Simulation summary

Within r2SCAN + dilute-defect thermodynamics, WSi2 (space group I4/mmm) (0.2 at.% excess W) (remark: this method missed its lab check on diffusion in compounds; a lower path may exist; uses lower magnetic states in which it wasn't relaxed; may not be converged with the cell's size) is found to have a Q_2V,eff (⟂ c, 300 °C), E_f,2V + E_m,2V of 9.24 eV.